Calculated properties

formula; functional; remark; upper-bound log₁₀[k_∞(100 °C)/(cm³ molec⁻¹ s⁻¹)]; upper-bound log₁₀[k_∞(200 °C)/(cm³ molec⁻¹ s⁻¹)]; upper-bound log₁₀[k_∞(300 °C)/(cm³ molec⁻¹ s⁻¹)]; upper-bound log₁₀[k_∞(400 °C)/(cm³ molec⁻¹ s⁻¹)]
gas-phase ligand exchange Al(CH3CH(CH3)O)(CH3)2 + Zn(C2H5)2 → Al(CH3CH(CH3)O)(C2H5)(CH3) + Zn(C2H5)(CH3); collision-limit rate theory on PBE0-D3(BJ)//ωB97X-D3(BJ); "not checked against measurements; no saddle was found, and the real rate may be far lower"; -9.8; -9.7; -9.7; -9.7
HfF4 + SiH3N(CH3)2 → Hf(N(CH3)2)F3 + SiH3F (ligand exchange, gas phase); collision-limit rate theory on r2SCAN-D4//ωB97X-D3(BJ); "not checked against measurements; no saddle was found, and the real rate may be far lower; a second search found a slower path, over a saddle"; -12.6; -11.9; -11.5; -11.2
gas-phase formation of Mo(HCOO)Cl4 and HCl from MoCl5 and HCOOH by protonolysis; collision-limit rate theory on ωB97M-V//ωB97X-D3(BJ) (ωB97X-V for some structures); "this method missed its lab check on rates; no saddle was found, and the real rate may be far lower"; -9.5; -9.6; -9.7; -9.7
the gas-phase protolysis InF3 + N2H4 → In(NH2NH)F2 + HF; collision-limit rate theory on r2SCAN-D4//ωB97X-D3(BJ); "the same calculation in ωB97M-V missed its lab check on rates; no saddle was found, and the real rate may be far lower; the pair may be trapped as a complex"; -14.0; -13.0; -12.3; -11.8
gas-phase protolysis CuCl + (CH3)3CNH2 → Cu((CH3)3CNH) + HCl; collision-limit rate theory on CCSD(T)//ωB97X-D3(BJ); "the same calculation in ωB97M-V missed its lab check on rates; no saddle was found, and the real rate may be far lower; the pair may be trapped as a complex"; -27.1; -23.4; -20.9; -19.2
gas-phase protolysis CuCl + (CH3)2NNH2 → Cu(CH3N(CH3)NH) + HCl; collision-limit rate theory on r2SCAN-D4//ωB97X-D3(BJ); "the same calculation in ωB97M-V missed its lab check on rates; no saddle was found, and the real rate may be far lower; the pair may be trapped as a complex"; -21.3; -18.8; -17.2; -16.1
gas-phase reaction of RhCl(CO)2 with (CH3)3CNH2 to form Rh((CH3)3CNH)(CO)2 by proton transfer and HCl elimination; collision-limit rate theory on r2SCAN-D4//ωB97X-D3(BJ); "the same calculation in ωB97M-V missed its lab check on rates; no saddle was found, and the real rate may be far lower; the pair may be trapped as a complex"; -18.8; -17.2; -16.1; -15.4
gas-phase formation of ScCl2I and HCl from ScCl3 and HI by protonolysis; collision-limit rate theory on CCSD(T)//ωB97X-D3(BJ); "the same calculation in ωB97M-V missed its lab check on rates; no saddle was found, and the real rate may be far lower"; -10.5; -10.2; -10.0; -9.9